{"compound": "ClLiO4", "space_group": "#121", "method": "DFT (LDA)", "shear modulus (Hill average) [GPa]": 20.35, "Young's modulus (Hill average) [GPa]": 51.57, "elastic constant C11 [GPa]": 75.54, "elastic constant C12 [GPa]": 41.38, "elastic constant C13 [GPa]": 26.68}
{"compound": "HfSi6TaV", "space_group": "#3", "method": "PET-OMAD-S (machine-learned potential)", "shear modulus (Hill average) [GPa]": 114.8, "Young's modulus (Hill average) [GPa]": 278.3, "Poisson's ratio (Hill average)": 0.212, "longitudinal speed of sound in a polycrystal [km/s]": 6.468, "transverse speed of sound in a polycrystal [km/s]": 3.909, "elastic Debye temperature [K]": 531.1}
{"compound": "SnZnS2", "space_group": "R-3m", "method": "MACE-MPA-0 (machine-learned potential)", "shear modulus (Hill average) [GPa]": 12.60, "Young's modulus (Hill average) [GPa]": 35.63, "elastic constant C11 [GPa]": 72.66, "elastic constant C12 [GPa]": 65.03, "elastic constant C13 [GPa]": 57.73, "elastic constant C33 [GPa]": 125.2}
{"compound": "Ag2CuZr", "space_group": "#119", "method": "PET-OMAD-S (machine-learned potential)", "shear modulus (Hill average) [GPa]": 24.15, "Young's modulus (Hill average) [GPa]": 68.02, "elastic constant C11 [GPa]": 184.5, "elastic constant C12 [GPa]": 65.55, "elastic constant C13 [GPa]": 120.4, "elastic constant C33 [GPa]": 130.4}
{"compound": "RhSnSr", "space_group": "#129", "method": "DFT-PBEsol", "shear modulus (Hill average) [GPa]": 28.52, "Young's modulus (Hill average) [GPa]": 72.43, "elastic constant C11 [GPa]": 99.83, "elastic constant C12 [GPa]": 36.39, "elastic constant C13 [GPa]": 34.98, "elastic constant C33 [GPa]": 68.27}
{"compound": "Na2LiInBr6", "space_group": "R3", "method": "DFT-PBEsol", "shear modulus (Hill average) [GPa]": 6.94, "Young's modulus (Hill average) [GPa]": 17.51, "elastic constant C11 [GPa]": 29.22, "elastic constant C12 [GPa]": 10.45, "elastic constant C13 [GPa]": 5.22, "elastic constant C33 [GPa]": 16.32}
{"compound": "HfSi2GeO8", "space_group": "Cmm2", "method": "SevenNet-l3i5 (machine-learned potential)", "shear modulus (Hill average) [GPa]": 135.5, "Young's modulus (Hill average) [GPa]": 338.9, "Poisson's ratio (Hill average)": 0.250, "longitudinal speed of sound in a polycrystal [km/s]": 8.034, "transverse speed of sound in a polycrystal [km/s]": 4.637, "elastic Debye temperature [K]": 722.2}
{"compound": "HfN2OTi", "space_group": "#107", "method": "DFT-r2SCAN", "shear modulus (Hill average) [GPa]": 46.02, "Young's modulus (Hill average) [GPa]": 126.8, "elastic constant C11 [GPa]": 214.8, "elastic constant C12 [GPa]": 162.6, "elastic constant C13 [GPa]": 132.3}
{"compound": "Hg4S3Se3Zn2", "space_group": "#156", "method": "Stillinger-Weber (force field)", "shear modulus (Hill average) [GPa]": 25.29, "Young's modulus (Hill average) [GPa]": 67.40, "elastic constant C11 [GPa]": 102.6, "elastic constant C12 [GPa]": 51.80, "elastic constant C13 [GPa]": 46.39, "elastic constant C33 [GPa]": 108.3}
{"compound": "C4MoRuTi2", "space_group": "#10", "method": "PET-MAD-S 1.6 (machine-learned potential)", "shear modulus (Hill average) [GPa]": 154.9, "Young's modulus (Hill average) [GPa]": 390.9, "Poisson's ratio (Hill average)": 0.262, "longitudinal speed of sound in a polycrystal [km/s]": 8.259, "transverse speed of sound in a polycrystal [km/s]": 4.692, "elastic Debye temperature [K]": 719.5}
{"compound": "LiNOZr", "space_group": "#59", "method": "SevenNet-l3i5+D3(BJ) (machine-learned potential)", "remark": "doubtful: the cell is unstable against strain in DFT", "shear modulus (Hill average) [GPa]": 43.54, "Young's modulus (Hill average) [GPa]": 117.2, "Poisson's ratio (Hill average)": 0.346, "longitudinal speed of sound in a polycrystal [km/s]": 6.128, "transverse speed of sound in a polycrystal [km/s]": 2.972, "elastic Debye temperature [K]": 449.9}
{"compound": "Mo2N4TaW", "space_group": "#164", "method": "SevenNet-0 (machine-learned potential)", "shear modulus (Hill average) [GPa]": 111.8, "Young's modulus (Hill average) [GPa]": 304.6, "elastic constant C11 [GPa]": 502.6, "elastic constant C12 [GPa]": 315.8, "elastic constant C13 [GPa]": 229.8, "elastic constant C33 [GPa]": 805.1}
{"compound": "N6Ta3TiZr2", "space_group": "#155", "method": "PET-OMat-S (machine-learned potential)", "shear modulus (Hill average) [GPa]": 150.6, "Young's modulus (Hill average) [GPa]": 385.2, "elastic constant C11 [GPa]": 524.5, "elastic constant C12 [GPa]": 185.9, "elastic constant C13 [GPa]": 163.8, "elastic constant C33 [GPa]": 536.9}
{"compound": "Cd2CoNi", "space_group": "#123", "method": "PET-OMat-S (machine-learned potential)", "shear modulus (Hill average) [GPa]": 34.71, "Young's modulus (Hill average) [GPa]": 93.83, "elastic constant C11 [GPa]": 143.1, "elastic constant C12 [GPa]": 82.99, "elastic constant C13 [GPa]": 98.09, "elastic constant C33 [GPa]": 110.1}
{"compound": "Al3NbNi2", "space_group": "#123", "method": "PET-OMat-S (machine-learned potential)", "shear modulus (Hill average) [GPa]": 81.64, "Young's modulus (Hill average) [GPa]": 208.4, "elastic constant C11 [GPa]": 258.6, "elastic constant C12 [GPa]": 89.14, "elastic constant C13 [GPa]": 126.0, "elastic constant C33 [GPa]": 200.4}
{"compound": "ordered Cd0.75Zn0.25Te", "space_group": "#25", "method": "MACE-MPA-0 (machine-learned potential)", "shear modulus (Hill average) [GPa]": 13.52, "Young's modulus (Hill average) [GPa]": 36.08, "highest zone-centre vibration of the computed cell [cm⁻¹]": 156.1, "Poisson's ratio (Hill average)": 0.334, "longitudinal speed of sound in a polycrystal [km/s]": 3.162, "transverse speed of sound in a polycrystal [km/s]": 1.578}